SrO6Br2 (No. 15)
functional: DFT-PBEsol
speed of sound (shear waves, polycrystal): 2.128 km s⁻¹
Debye characteristic temperature from elastic data: 278.5 K

bismuth oxyselenide (No. 139), [100] axis strained uniaxially by +0.75%
functional: DFT-r2SCAN
computed band gap: 0.8 eV